5-layer stack of BN in Ab Ca Ab Ca Ac stacking, stacking listed bottom to top, anions in uppercase by HSE06 on r2SCAN+rVV10 geometries (remark: not checked against measurements) -> site-averaged electrostatic potential difference φ_2 − φ_1 (layers indexed bottom to top) -87.8 mV, site-averaged electrostatic potential difference φ_3 − φ_2 (layers indexed bottom to top) 111.1 mV, site-averaged electrostatic potential difference φ_4 − φ_3 (layers indexed bottom to top) -112.2 mV, site-averaged electrostatic potential difference φ_5 − φ_4 (layers indexed bottom to top) -23.4 mV
Ni(CH3CH(CH3)NC(CH2)NCH(CH3)CH3)(iPr-amd) adsorbed on Si-terminated NiSi2(111), iPr-amd: N,N'-diisopropylacetamidinate by rev-vdW-DF2 -> q_ads (Bader) -2.06 e, work function change upon adsorption at one adsorbate per 1.54 nm² -1.37 eV, top harmonic vibrational frequency of the adsorbed species 3101 cm-1
the gas-phase dissociative electron attachment e⁻ + Ru(C2H4)(CO)2 → Ru(C2H4)(CO)⁻ + CO by CCSD(T)//ωB97X-D3(BJ) (remark: not checked against measurements) -> thermochemical threshold at 0 K 0.62 eV
gaseous IrCp(NCMe)⁺, cation of: (acetonitrile)(cyclopentadienyl)iridium by ωB97M-V//ωB97X-D3(BJ) -> ground-state spin multiplicity (2S + 1) 2
reconstructed fluorinated (010) surface of β-Ga2O3, with F in terminal and bridging sites, following adsorption of 2.9 HF per nm², 1.37 nm² surface cell by HSE06//r2SCAN+rVV10 (remark: a rebuilt layer, which a real surface needn't reach) -> modification-induced vacuum level shift, measured against the potential deep inside the slab -1.15 eV
substitutional hydrogen on an oxygen site (H_O) in amorphous InGaZnO4, total charge +1, r(H–Zn) = 1.75 Å, r(H–In) = 2.01 Å, r(H···O) = 2.70 Å to the nearest O by r2SCAN meta-GGA (remark: a learned potential made the glass; this method's wavenumbers just missed their lab check) -> harmonic ν_max of H 1234 cm-1, Bader net charge on hydrogen -0.46 e
yttrium copper phosphide YCuP2 (P4/nmm, no. 129), r2SCAN-relaxed structure by HSE06 + Boltzmann transport with a constant mean free path (remark: the same calculation in r2SCAN missed its lab check; the mean Hall coefficient's sign depends on the scattering that is assumed; so anisotropic that a polycrystal's value can lie far from the mean; numerically unsure, as it hardly conducts in one direction) -> ordinary low-field Hall coefficient RH for B ∥ a at 295 K (negative for electrons) 1.19 ×10⁻¹⁰ m³/C, weak-field ordinary Hall constant at 295 K for a c-axis field (positive if hole-like) 2.06 ×10⁻¹⁰ m³/C, ordinary RH at 295 K (low-field limit, directional average, negative if electron-like) 1.48 ×10⁻¹⁰ m³/C
gas-phase ion-pair formation e⁻ + OSiMe3 → Si(O)Me2⁺ + CH3⁻ + e⁻, parent molecule: trimethylsiloxyl radical by PBE0-D3(BJ)//ωB97X-D3(BJ) (remark: not checked against measurements) -> thermochemical threshold at 0 K 10.53 eV
tetragonal strontium titanium trioxide (I4/mcm, no. 140), point defect V_Sr, charge -2, atom: O with 2 Ti at 1.91 to 1.95 Å and 3 Sr at 2.61 to 2.78 Å, 2.9 Å from the defect by PBEsol ΔSCF on r2SCAN geometries (remark: such values missed their lab check) -> O 1s core-level shift relative to the same site in the perfect crystal 0.08 eV, O 1s core-level binding energy shift relative to the average over O sites in the perfect crystal 0.08 eV
P substituting for Si at the coincidence interface of tetragonal MoSi2(110) with Si-terminated 3C-SiC(111), one solute atom per 0.71 nm², matched at 4:9 surface cells, rotated by 0.1°, SiC strained by -2% and -2.3% by r2SCAN meta-GGA (remark: this method missed its lab check; an idealized interface, with no sites tried inside the SiC; includes a transfer of charge that parted faces wouldn't have) -> Rice-Wang ΔW_sep per solute, solute retained on the cleaved SiC surface (< 0 embrittling) -0.74 eV, change in ideal work of separation per unit area on solute segregation, solute remaining on the SiC surface -0.17 J/m²
GaAs (F-43m) with Be on 3.7% of the Ga sites (8.1×10²⁰ cm⁻³), periodic array of neutral dopants, at the undoped r2SCAN lattice, no spin-orbit coupling by r2SCAN meta-GGA (remark: not checked against measurements) -> εv − εF 0.246 eV, EC − EF 1.199 eV
clean (0001) surface of ruthenium, reaction Hf(MeCp)2Me(OMe) → C14H19HfO* + H* (by C-H scission; Hf(MeCp)2Me(OMe) = methoxo(methyl)bis(methylcyclopentadienyl)hafnium) at a full inhibitor layer of ethanol (bound by EtOH → C2H5O* + ½ H2; 5.7 per nm²), less one molecule per cell,, 1.57 nm² supercell by rev-vdW-DF2//r2SCAN+rVV10 (remark: not checked against measurements; an unconfirmed saddle; the inhibitors move aside, over an unknown barrier) -> apparent barrier (transition state vs. separated reactants) 0.41 eV, reaction barrier from the adsorbed state 0.97 eV, change in transition-state energy due to the inhibitor (inhibited − uninhibited, most favorable site on each) 2.13 eV
β-trisilicon tetranitride, point defect V_N, charge -2, spin 1/2, on the N site with 3 Si at a mean 1.74 Å, about Cs symmetry, nucleus: Si with 4 N at 1.70 to 1.75 Å, 3.23 Å from the atom with the most spin by HSE06 hybrid DFT (remark: the isotropic part lacks core polarization) -> weakest principal silicon-29 hyperfine coupling -66.0 MHz, intermediate-magnitude principal value of the ²⁹Si hyperfine tensor -66.0 MHz, ²⁹Si principal hyperfine coupling constant of largest magnitude -75.2 MHz
reaction MoCpN(CO)2* → MoN(CO)2* + (Cp)* on Mo(110) by harmonic transition-state theory on optB88-vdW//rev-vdW-DF2 (remark: the same calculation in rev-vdW-DF2 missed its lab check on barriers; only an estimate, as no saddle converged) -> 200 °C forward rate constant, log10(k/s⁻¹) -9.8, 300 °C forward rate constant, log10(k/s⁻¹) -5.7, 400 °C forward rate constant, log10(k/s⁻¹) -2.9, log10 of the backward rate constant in site⁻¹ s⁻¹ at 300 °C and unit coverages -0.4
the gas-phase dissociative electron attachment e⁻ + TiCl4(OMe2) → TiCl3(OMe2)⁻ + Cl by B2GP-PLYP-D3(BJ)//ωB97X-D3(BJ) (remark: not checked against measurements) -> thermochemical threshold at 0 K 1.86 eV
gaseous SiCl3F, 10 Pa diluted in 100 Pa N2 by unimolecular rate theory on r2SCAN-D4//PBE0-D3(BJ) (remark: the same calculation in ωB97M-V missed its lab check on main-group rates) -> upper-limit log10 k_tot (k_tot in s⁻¹), single-step unimolecular dissociation, all channels, 100 °C -46.4, upper-limit log10 k_tot (k_tot in s⁻¹), single-step unimolecular dissociation, all channels, 200 °C -33.3, upper-limit log10 k_tot (k_tot in s⁻¹), single-step unimolecular dissociation, all channels, 300 °C -24.9, upper-limit log10 k_tot (k_tot in s⁻¹), single-step unimolecular dissociation, all channels, 400 °C -19.1
the gas-phase reaction Mo(PhEt)2 → Mo(cyclo[C(CH2)CHCHCHCHCH])(PhEt) + CH3, PhEt: ethylbenzene by a collision-limit estimate on ωB97M-V//PBE0-D3(BJ) with Lindemann falloff (remark: not checked against measurements) -> log10 of the upper limit to the rate constant in s⁻¹ at 300 °C in 100 Pa of N2 -8.9
amorphous In-Zn oxide (In:Zn = 1:3), O atom (bonded to 1 In and 3 Zn; to 1 In and 4 Zn without the defect; 3.40 Å from the defect) at interstitial H (charge +1; as a hydroxyl; nearest metals Zn at 2.3 Å, Zn at 2.3 Å, Zn at 2.5 Å, Zn at 2.5 Å and In at 2.6 Å) by r2SCAN meta-GGA (remark: such values missed their lab check; a learned potential made the glass) -> ¹⁷O quadrupolar coupling constant C_Q -2.28 MHz, asymmetry parameter η of the electric field gradient tensor 0.86
the reaction Ni(iPr-dad)2(g) + 3 AlH3(N(CH3)3)(g) → NiAl3(s) + 4 CH3CH(CH3)NCH2(g) + 3 N(CH3)3(g) + 5/2 H2(g), iPr-dad: 1,4-diisopropyl-1,4-diazabutadiene by rev-vdW-DF2 (remark: this method missed its lab check, putting depositions too far uphill) -> ΔEel for the reaction -0.67 eV, ΔrG at 200 °C, pi = 1 bar for every gas -4.71 eV, ΔrG at 300 °C, pi = 1 bar for every gas -5.54 eV, ΔrG at 400 °C, pi = 1 bar for every gas -6.37 eV
Cu (copper) (Fm-3m, no. 225), substitutional-interstitial W-B pair (W on the Cu site), 108-atom host supercell by PBEsol on rescaled r2SCAN geometries (remark: not checked against measurements; the lone B has another site of nearly the same energy) -> binding energy Eb in the most energetically favorable arrangement identified (positive values indicate attraction) 0.524 eV
wurtzite gallium mononitride, (P_N + N_i) complex, charge +1, atom: P with 2 N at 1.74 to 1.78 Å and 4 Ga at 2.11 to 2.67 Å, part of the defect by HSE06 ΔSCF on r2SCAN geometries (remark: such values missed their lab check, which had only other elements) -> P 2p BE shift referenced to the phosphorus-on-gallium defect with charge +2 -4.05 eV
electron-impact cracking of AlH(OSiH3) gas to AlH⁺ + SiH3O + 2e⁻ by r2SCAN-D4//ωB97X-D3(BJ) (remark: not checked against measurements) -> thermochemical threshold at 0 K 12.46 eV
bare C54-TiSi2(001), surface Si atom (bonded to 2 Si and 3 Ti, and to O of the adsorbate; 0.2 Å below the adsorbate-free surface's top heavy atom) beside reacted O3 (split into 3 × O (on Si and Ti)), coverage 0.64 per nm² by r2SCAN on r2SCAN+rVV10 geometries (remark: the thin slab distorts; the surface is metastable, as it has a lower form; other products may be lower) -> Bader charge on Si in the ground state 0.30 e, Bader charge of Si with the core hole (hole charge included) -0.37 e
aqueous cleavage of the Si-N bond of SiF3-NHSiH3 (a cluster model of silicon nitride) by water (helped by NH4⁺), with 3 extra explicit water molecules and 1 M etchant, via an associative route by PBE0-D3(BJ)/SMD//B3LYP-D4 (remark: this method missed its lab check; in ωB97M-V/SMD it lies below a neighboring minimum, so is no barrier from that side) -> ΔG‡(TS2, H transfer) measured from the separated reactants at 25 °C 23.0 kJ mol⁻¹, ΔG(separated reactants → H-transfer TS3) at 25 °C 16.5 kJ mol⁻¹
amorphous Ga-Zn oxide (Ga:Zn = 5:1), O atom (bonded to 2 Ga and 1 Zn; 3.74 Å from the defect) at interstitial H (charge -1; as a hydroxyl; nearest metals Ga at 2.3 Å, Ga at 2.4 Å, Ga at 2.4 Å, Ga at 2.9 Å and Ga at 3.0 Å) by r2SCAN meta-GGA (remark: not checked against measurements; a learned potential made the glass; metals trap two of the electrons, and in HSE06 such forms are almost never as stable as charge +1; without the cell's charged background, about 0.2 eV higher per unit of positive charge; with the core hole its sign may differ) -> initial-state contribution to the O 1s binding energy shift from the average over O atoms in the defect-free film -0.26 eV, O 1s binding energy shift without final-state effects, relative to the same atom in the absence of the defect -0.15 eV
perovskite SrTiO3 with 1 Sc substituting for Ti and 1 H interstitial per 4 formula units, zero-stress geometry in P1, lowest-energy atomic arrangement found, axes chosen so that apc ≤ bpc ≤ cpc by DFT-LDA (remark: the same calculation in PBEsol on the r2SCAN+rVV10 structure missed its lab check) -> optical dielectric constant along the a axis 5.71, ion-clamped dielectric constant along b 5.21, cc component of the high-frequency dielectric tensor ε∞ 5.40
Hf adatom on a freestanding 2H-MoTe2 monolayer by HSE06 hybrid DFT (remark: the same atoms are lower as another defect; such sites, shapes and spins missed their lab check) -> vertical height of Hf above the outermost atomic layer of the monolayer, charge state +1 1.88 Å, q_Bader(Hf), charge state +1 0.94 e, nearest-neighbour Hf–Te distance in charge state 0 2.79 Å, vertical height of Hf above the outermost atomic layer of the monolayer, charge state 0 1.81 Å, q_Bader(Hf), charge state 0 0.89 e, nearest-neighbour Hf–Te distance in charge state -1 2.79 Å
hcp Mg (P63/mmc), r2SCAN structure by PBEsol + Boltzmann transport with a constant mean free path (remark: not checked against measurements) -> transverse orbital magnetoresistance ratio averaged over three axes for field times mean free path of 100 T nm 3.0 %, transverse orbital magnetoresistance ratio averaged over three axes for field times mean free path of 1000 T nm 65 %, orbital Δρ∥/ρ0 averaged over three axes at Bℓ = 100 T·nm 1.3 %, orbital Δρ∥/ρ0 averaged over three axes at Bℓ = 1000 T·nm 27 %
dissociative ionization of gas-phase HNiPr2 by electron impact to give (CH3)2CHNHC(CH3)2⁺ + H + 2e⁻, parent molecule: diisopropylamine by B2GP-PLYP-D3(BJ)//ωB97X-D3(BJ) (remark: this method's mean absolute error is over its lab check's limit) -> thermochemical threshold at 0 K 8.48 eV
Si(111), with one H on each top Si atom, etch step (*Si)SiF3 + HF(g) + H2O(g) → *SiH + H2O(g) + SiF4(g) (HF breaking the last Si-Si back bond, with H2O as the proton's relay; once the site has reacted with 2 HF), 1.15 nm² cell by HSE06-D3(BJ)//r2SCAN+rVV10 with a ωB97M-V cluster correction (remark: not checked against measurements; a better way to the gas may need less; the product probably lies well above its usual form) -> ΔE_des for both gaseous products 0.56 eV
solid In2O3 (Ia-3), etch reaction 1/2 In2O3(s) + 3 Htfac(g) → In(tfac)3(g) + 1.5 H2O(g) (tfac = trifluoroacetylacetonate) by RPBE//r2SCAN+rVV10 (remark: only r2SCAN+rVV10 has a lab check's verdict) -> ΔE_overall per atom removed -0.18 eV
an intermediate of the gas-phase ligand exchange TiBr4 + AlI3 → TiBr3I + AlBrI2, singlet, with both the old and the new bonds by ωB97X-D3(BJ) -> molar entropy at 298 K and 1 bar referenced to the isolated reactants -163.2 J/(mol K), net Hirshfeld charge on the first reactant moiety 0.02 e